Within r2SCAN, ZrSi5C6 (R3) (remark: without LO-TO splitting) is found to have a highest-frequency Γ mode without LO–TO splitting of 903 cm⁻¹.